| Formula | Symmetry | Case | Functional | S adsorption energy with the functional used in this calculation [eV] |
|---|---|---|---|---|
| gold thallium antimonide Au₂TlSb₂ | C2/m, monoclinic | (201̄) surface plane, slab: large | r2SCAN+rVV10 | -0.25 |